Relaxed structures from a DFT study of the gas-phase abstraction RuH2(PF3)4 + OH → RuH(PF3)4 + H2O

They can include metastable forms and fragments. Learned potentials proposed many of the starting structures.

The products' complex (12 F, 3 H, 1 O, 4 P and 1 Ru atoms, doublet), relaxed in ωB97X-D3(BJ):
21
pbc="F F F"
Ru 0.538 -0.018 -0.719
F 2.233 -1.434 1.623
P 0.784 -1.006 1.209
F 0.406 -0.291 2.549
F 0.084 -2.372 1.488
F -2.133 1.91 -0.341
P -0.605 1.775 -0.041
F -0.633 2.189 1.463
F -0.161 3.164 -0.619
F 3.773 0.098 -0.391
P 2.534 0.929 -0.833
F 2.853 2.236 -0.034
F 3.059 1.391 -2.228
F -1.176 -1.479 -3.056
P -1.133 -1.248 -1.512
F -2.635 -0.853 -1.316
F -1.236 -2.734 -1.063
H 1.372 -1.251 -1.404
H -2.399 -0.257 2.491
O -2.316 -0.417 1.543
H -3.21 -0.333 1.189
